Formula, Symmetry, System, Theory, Mean magnitude of ms(Fe) inside atomic spheres [Bohr magnetons], Mean magnitude of ms(Pt) inside atomic spheres [Bohr magnetons]
FexZr1−xPt3 (x = 0.75), Pm-3m, randomly mixed alloy, r²SCAN, 3.64, 0.09